Calculated properties

When a Cd_Al center in fluorite-type platinum dialuminide (space group Fm-3m) (1 out of 16) is calculated with BEEF-vdW, the substitution energy is 1.30 eV. When a Zn_In center (next to 8 In, 2 La and 2 Y) in In6 La1 Y1 (space group P4/mmm) (1 out of 24) is calculated with PET-MAD-S 1.6 (machine-learned potential), the substitution energy is 0.48 eV. We ran r²SCAN on a Ga_B center (site 1 of 3) in yttrium tetraboride (space group P4/mbm) (1 out of 32) and found that its substitution energy is 4.81 eV. When a Zn_Al center (next to 3 As and 1 P) in ordered Ga0.625Al0.375P0.75As0.25 (space group Cm) (1 out of 6) is calculated with PBEsol, the substitution energy is 1.12 eV. We ran SevenNet-0 (machine-learned potential) on Br substituting for Zn (site 1 of 2) in beta-ZnP2 (space group P21/c) (1 in 16) and found that its substitution energy is 1.39 eV. We ran r²SCAN on Au substituting for Ni in PtPd4Ni4 (space group I4/mmm) (1 in 12) and found that its substitution energy is 0.01 eV. We ran HSE06 on a Nb_Ti center in O9 Ru1 Sr3 Ti2 (space group Cmmm) (1 out of 4) (remark: doubtful: it includes the strain energy of another functional's geometry) and found that its substitution energy is 0.33 eV. We ran r2SCAN+rVV10 on an As_Si center (3-fold site) in Hf3 Ni2 Si4 (space group C2/m) (1 out of 12) and found that its substitution energy is 0.78 eV. We ran HSE06 on Ti substituting for Zr in Zr3Au2Al (space group Fd-3m) (1 in 12) and found that its substitution energy is 0.49 eV. We ran vdW-DF2 on a Zr_Ti center in ordered Hf0.5Ti0.5Ir2Zn (space group P4/mmm) (1 out of 4) (remark: doubtful: it includes the strain energy of another functional's geometry) and found that its substitution energy is 0.01 eV. When Pb substituting for In (next to 3 As and 1 Sb) in In3GaAsSb3 (space group R3m) (1 in 12) is calculated with LDA (remark: doubtful: it includes the strain energy of another functional's geometry), the substitution energy is 0.82 eV. We ran PBEsol on an In_Li center in ferroelectric LN (space group R3c) (1 out of 8) and found that its substitution energy is 4.10 eV.